PBEsol+DMFT predicts that Cu2CrInO4 (space group C2/m) (remark: not the ground state) has a largest paramagnetic-state d-shell local moment at long times of 2.961 μB and a largest instantaneous d-shell magnetic moment of 3.092 μB. PBEsol+DMFT gives tetragonal NiLaSb2 (space group P4/nmm) ((110)-plane biaxial strain: +1%) a largest paramagnetic-state d-shell local moment at long times of 0.077 μB, a largest instantaneous d-shell magnetic moment of 0.955 μB and a ratio of the quasiparticle effective mass to the band mass of 1.203. PBEsol+DMFT predicts that monoclinic GeTiO4 (space group Cc) ((100)-plane biaxial strain: +2%, cell clamped out of plane) has a largest paramagnetic-state d-shell local moment at long times of 0.000 μB and a largest instantaneous d-shell magnetic moment of 1.202 μB. PBEsol+DMFT gives hexagonal GaMnO3 (space group P63/mmc) (keeping the NiGaO3 lattice) a largest paramagnetic-state d-shell local moment at long times of 3.911 μB and a largest instantaneous d-shell magnetic moment of 3.983 μB. PBEsol+DMFT gives Co4Al3Ge (space group P4/mmm) a largest paramagnetic-state d-shell local moment at long times of 0.290 μB, a largest instantaneous d-shell magnetic moment of 1.339 μB and a ratio of the quasiparticle effective mass to the band mass of 1.518. PBEsol+DMFT gives Mn2AlPd9 (space group P-3m1) a largest paramagnetic-state d-shell local moment at long times of 4.084 μB and a largest instantaneous d-shell magnetic moment of 4.167 μB. PBEsol+DMFT gives hexagonal ruthenium monoboride (space group P-6m2) ((11-20)-plane biaxial strain: +1.2%) a largest paramagnetic-state d-shell local moment at long times of 0.094 μB, a largest instantaneous d-shell magnetic moment of 1.510 μB and a ratio of the quasiparticle effective mass to the band mass of 1.130. PBEsol+DMFT gives tetragonal Cu3NbTi4 (space group P4/mmm) a largest paramagnetic-state d-shell local moment at long times of 0.601 μB, a largest instantaneous d-shell magnetic moment of 1.758 μB and a ratio of the quasiparticle effective mass to the band mass of 1.418. PBEsol+DMFT gives tetragonal Cu8Ru (space group I4/mmm) (keeping the RuNi8 lattice) a largest paramagnetic-state d-shell local moment at long times of 0.333 μB, a largest instantaneous d-shell magnetic moment of 1.451 μB and a ratio of the quasiparticle effective mass to the band mass of 1.175. PBEsol+DMFT gives tetragonal NiSc2Mg2 (space group I4/mmm) a largest paramagnetic-state d-shell local moment at long times of 0.055 μB, a largest instantaneous d-shell magnetic moment of 1.015 μB and a ratio of the quasiparticle effective mass to the band mass of 1.079. PBEsol+DMFT predicts that orthorhombic In4IrCoSr2 (space group Amm2) has a largest paramagnetic-state d-shell local moment at long times of 0.536 μB, a largest instantaneous d-shell magnetic moment of 1.456 μB and a ratio of the quasiparticle effective mass to the band mass of 1.399. PBEsol+DMFT gives orthorhombic Cu2BaO3 (space group Cmmm) a largest paramagnetic-state d-shell local moment at long times of 0.789 μB and a largest instantaneous d-shell magnetic moment of 0.920 μB. PBEsol+DMFT gives rhombohedral PtNi (space group R-3m) ((10-10)-plane biaxial strain: +1.5%) a largest paramagnetic-state d-shell local moment at long times of 0.553 μB, a largest instantaneous d-shell magnetic moment of 1.062 μB and a ratio of the quasiparticle effective mass to the band mass of 2.435. PBEsol+DMFT predicts that TiPtTe4 (space group P-3m1) has a largest paramagnetic-state d-shell local moment at long times of 0.232 μB, a largest instantaneous d-shell magnetic moment of 1.566 μB and a ratio of the quasiparticle effective mass to the band mass of 1.204. PBEsol+DMFT gives D022 VPt3 (space group I4/mmm) (+1% biaxial strain in the (100) plane) a largest paramagnetic-state d-shell local moment at long times of 0.676 μB, a largest instantaneous d-shell magnetic moment of 1.984 μB and a ratio of the quasiparticle effective mass to the band mass of 1.419. PBEsol+DMFT predicts that orthorhombic PtRhLu (space group Imma) has a largest paramagnetic-state d-shell local moment at long times of 0.080 μB, a largest instantaneous d-shell magnetic moment of 1.231 μB and a ratio of the quasiparticle effective mass to the band mass of 1.073. PBEsol+DMFT gives orthorhombic NiV4 (space group Fmmm) a largest paramagnetic-state d-shell local moment at long times of 0.406 μB, a largest instantaneous d-shell magnetic moment of 1.968 μB and a ratio of the quasiparticle effective mass to the band mass of 1.386. PBEsol+DMFT predicts that YNiO3 (space group R-3c) (on the lattice of LaNiO3) has a largest paramagnetic-state d-shell local moment at long times of 0.651 μB, a largest instantaneous d-shell magnetic moment of 1.382 μB and a ratio of the quasiparticle effective mass to the band mass of 2.860. PBEsol+DMFT gives trigonal TaVTiS6 (space group P3m1) (keeping the TiSnTaS6 lattice) a largest paramagnetic-state d-shell local moment at long times of 1.204 μB, a largest instantaneous d-shell magnetic moment of 2.042 μB and a ratio of the quasiparticle effective mass to the band mass of 2.008. PBEsol+DMFT predicts that cubic AlCoIrTi (space group F-43m) has a largest paramagnetic-state d-shell local moment at long times of 0.695 μB, a largest instantaneous d-shell magnetic moment of 1.544 μB and a ratio of the quasiparticle effective mass to the band mass of 2.173. PBEsol+DMFT gives TiW2 (space group Fd-3m) a largest paramagnetic-state d-shell local moment at long times of 0.000 μB, a largest instantaneous d-shell magnetic moment of 1.592 μB and a ratio of the quasiparticle effective mass to the band mass of 1.065. PBEsol+DMFT predicts that tetragonal Al2AuNb (space group P4/mmm) has a largest paramagnetic-state d-shell local moment at long times of 0.116 μB, a largest instantaneous d-shell magnetic moment of 1.727 μB and a ratio of the quasiparticle effective mass to the band mass of 1.100. PBEsol+DMFT predicts that Zr3IrCuNiAl3 (space group P-6) has a largest paramagnetic-state d-shell local moment at long times of 0.023 μB, a largest instantaneous d-shell magnetic moment of 0.977 μB and a ratio of the quasiparticle effective mass to the band mass of 1.019. PBEsol+DMFT predicts that TiSi2-type titanium digermanide has a largest paramagnetic-state d-shell local moment at long times of 0.079 μB, a largest instantaneous d-shell magnetic moment of 1.638 μB and a ratio of the quasiparticle effective mass to the band mass of 1.116.